{"compound": "an NbOI2-type monolayer of NbOI2", "system": "at +4% biaxial strain, uniform polarization reversal at fixed lattice", "method": "HSE06 on r²SCAN+rVV10 geometries", "remark": "not checked against measurements; not at this method's own saddle", "energy barrier for polarization switching [meV per 8-atom cell]": 240.47}